Computed values

| Crystal | Space group | Case | Method | Remark | Result |
|---|---|---|---|---|---|
| WS2 | P-6m2 | Ta on W's site, site 1a at 0 0 0 | r2SCAN+rVV10 with HSE06 band edges | further charges may be stable | (1−/0) thermodynamic transition level above the valence band edge 0.12 eV; (1−/0) thermodynamic transition level below the conduction band edge 1.56 eV |
| Ca5Bi3F | I4/mcm | O incorporated on the Bi sublattice, site 8h at 0.34 0.84 0 | r2SCAN+rVV10 with HSE06 band edges | - | (0/1+) thermodynamic transition level above the valence band edge 0.05 eV; (0/1+) thermodynamic transition level below the conduction band edge 0.37 eV |